Calculated properties

crystal & space group & functional & plasma frequency ωp [eV] & rms electron group velocity at EF [×10⁵ m/s] & electrical resistivity times electron MFP [×10⁻¹⁶ Ω m²] & lowest free-carrier plasma energy [eV] & ωp,max [eV] & electrical resistivity times electron mean free path (ρ·λ) for transport along the best axis [×10⁻¹⁶ Ω m²] \\
\hline
NbWSeS3 & Pm, #6 & r2SCAN+rVV10 & 2.09 & 2.95 & 34.1 & 0.40 & 3.01 & 16.8 \\
Sc4AgAl & C2/m, #12 & DFT (r2SCAN) & 2.84 & 3.24 & 21.4 & 2.36 & 3.40 & 16.6 \\
Ba2Pd3AgGe4 & P-4m2, #115 & DFT (r2SCAN) & 4.23 & 5.36 & 15.7 & 2.79 & 4.78 & 12.1 \\
SrSc2Pt9 & R-3m & DFT (r2SCAN) & 3.57 & 3.26 & 13.6 & 2.54 & 3.99 & 11.3 \\
Y5BiSb4 & R-3m, #166 & r2SCAN+rVV10 & 2.21 & 6.92 & 71.6 & 2.13 & 2.25 & 69.4 \\
ScNbSi & I4/mmm, #139 & DFT (r2SCAN) & 3.38 & 3.16 & 15.2 & 2.36 & 3.79 & 12.2 \\
MnPd15Au4 & P4/mmm, #123 & DFT (r2SCAN) & 5.19 & 4.13 & 9.75 & 4.92 & 5.31 & 9.32 \\
La6GeS4 & Cmcm, #63 & r2SCAN+rVV10 & 2.51 & 3.20 & 28.0 & 1.65 & 3.03 & 22.2 \\
Sc3RuCu2 & P4/mmm, #123 & DFT (r2SCAN) & 5.23 & 5.47 & 10.2 & 5.01 & 5.65 & 9.06 \\
Ac4RhPtBr2 & P2/m, #10 & r2SCAN+rVV10 & 2.69 & 4.30 & 30.9 & 0.96 & 3.29 & 20.8 \\
Pt5Al & Cmmm, #65 & DFT (r2SCAN) & 4.77 & 3.97 & 10.2 & 4.18 & 5.27 & 8.68 \\
La8RhAg2 & C2/m & DFT (r2SCAN) & 2.18 & 2.38 & 26.6 & 1.92 & 2.43 & 22.5 \\